{"compound": "Cr2ZrHf2N5", "space_group": "R3m, #160", "method": "MACE-MPA-0 (machine-learned potential)", "formation energy [eV/atom]": -1.23}
{"compound": "Cu2BaS2", "space_group": "I4/mmm, #139", "system": "uniaxial strain ∥ [100]: -1%", "method": "PBE+D3", "remark": "without LO-TO splitting", "highest zone-center phonon frequency [cm-1]": 292}